Computed values

* second transition state in the aqueous cleavage of the W-O bond of WO2(OH)-OWO2OH (a cluster model of WO3) by H2O2 (keeping its O-O bond), 3 further explicit waters, etchant at 1 mol/L, a path on which the metal first binds the new group; at this point: H transfer: ωB97M-V/SMD//B3LYP-D4 Wiberg bond order between the central W and the leaving O 0.62